crystal	space group	case	theory	result
NiMnS<sub>2</sub>O<sub>8</sub>	P-3m1	-	GGA-PBEsol	volume 11.4 Å³ per atom
Sn<sub>3</sub>Zn<sub>5</sub>Sr<sub>2</sub>	P4mm	neutral Sn vacancy (VSn) (site 2 of 3), 30-atom cell	MS-PBEl	density of states within about 0.4 eV of the Fermi level 0.327 states/eV per atom